{"compound": "MnRbTe2", "space_group": "I-4m2, No. 119", "system": "(001) in-plane biaxial strain of -1.5%", "method": "PBEsol", "net moment [μB per atom]": 1.0}
{"compound": "MoSe8Ti2V", "space_group": "P2/m, No. 10", "method": "rev-vdW-DF2", "net moment [μB per atom]": 0.1}
{"compound": "beta-manganese dioxide", "space_group": "P4_2/mnm, No. 136", "method": "LDA", "remark": "not the ground state", "net moment [μB per atom]": 0.6}
{"compound": "MnP2S6V", "space_group": "C2, No. 5", "method": "r²SCANh", "net moment [μB per atom]": 0.2}
{"compound": "Fe3O6Se", "space_group": "R3, No. 146", "system": "using the Fe3SO6 cell parameters", "method": "r2SCAN", "net moment [μB per atom]": 0.4}
{"compound": "BaBiMnPb", "space_group": "Imm2, No. 44", "system": "[001] axis strained uniaxially by +1.2%", "method": "PBE", "net moment [μB per atom]": 0.0}
{"compound": "ilmenite-type MnNiO3", "space_group": "R-3", "system": "+1.6% biaxial strain in the (0001) plane", "method": "PBEsol", "net moment [μB per atom]": 0.2, "experiment": "unstrained MnNiO3 (R-3): saturation moment per atom = 0.152 μB (0 K)"}
{"compound": "CoPd", "space_group": "R-3m, No. 166", "system": "(10-10) in-plane biaxial strain of -1.5%", "method": "PBE", "net moment [μB per atom]": 1.1, "experiment": "unstrained CoPd (phase not stated): saturation moment per atom = 1.16 μB"}